Crystal  Symmetry  Functional  Volume per atom [Å³/atom]
orthorhombic SnZr$_{2}$NbO$_{8}$  Amm2  MACE-MPA-0 (machine-learned potential)  11.8